Simulation summary

CH3O/Ru(10-11), cell cross-section 0.93 nm^2 | r²SCAN+rVV10//rev-vdW-DF2 | adlayer formation energy per adsorbate at 1.1 nm⁻², from CH4(g), H2O(g) and H2(g) 0.04 eV | adlayer formation energy per adsorbate at 3.2 nm⁻², from CH4(g), H2O(g) and H2(g) 0.25 eV | adlayer formation energy per adsorbate at 4.3 nm⁻², from CH4(g), H2O(g) and H2(g) 0.31 eV | adlayer formation energy per adsorbate at 6.5 nm⁻², from CH4(g), H2O(g) and H2(g) 0.33 eV | adlayer formation energy per adsorbate at 7.6 nm⁻², from CH4(g), H2O(g) and H2(g) 0.41 eV | adlayer formation energy per adsorbate at 8.6 nm⁻², from CH4(g), H2O(g) and H2(g) 0.46 eV
otherwise Cl-passivated Si(001)-(2 × 1) surface, reaction SiH3CH3(g) → SiH3* + CH3* (dissociative adsorption) at the two atoms of one dimer (bare Si and bare Si), slab area 2.36 nm² per cell | transition-state theory on HSE06-D3(BJ)//r²SCAN+rVV10 with a ωB97M-V cluster correction (remark: r2SCAN+rVV10 missed its lab check on barriers; a higher saddle may lie on the way) | lg(k/s⁻¹) for passage over the barrier from the adsorbed state at 800 °C 5.9 | lg(k/s⁻¹) for passage over the barrier from the adsorbed state at 1000 °C 6.8
β-Si3N4(0001) surface with 6.0 NH2 and 6.0 NH groups per nm², N atom (in F4H2NW; bonded to 2 H and W) of the adsorbed product of the step N-WF5* + NH3 → N-WF4(NH2)* + HF (earlier: WF6 binds at N-H and loses F as HF), coverage 0.67 × 10¹⁴ cm⁻² | r²SCAN ΔSCF on r²SCAN+rVV10 geometries (remark: not checked against measurements; the product may have lower forms) | EB(N 1s) − EB(N 1s of N bonded to 3 H in gas-phase NH3) -3.45 eV | N 1s CLS in the initial-state approximation, relative to N bonded to 3 H in an isolated NH3 molecule -0.63 eV | final-state contribution to the N 1s core-level shift relative to N bonded to 3 H in gas-phase NH3 -2.82 eV
indium gallium oxide (amorphous, 3 In per 1 Ga), O atom (bonded to 1 In and 2 Ga; 3.06 Å from the defect) at an O vacancy holding one H (charge +1; as H on metal; the missing O was bonded to 1 In and 2 Ga; nearest metals Ga at 1.8 Å, Ga at 2.2 Å, In at 2.3 Å, In at 3.2 Å and Ga at 3.2 Å) | LAK on r²SCAN geometries (remark: such values missed their lab check; a learned potential made the glass; the sign means little, as η is near 1) | ¹⁷O quadrupolar coupling constant C_Q -4.08 MHz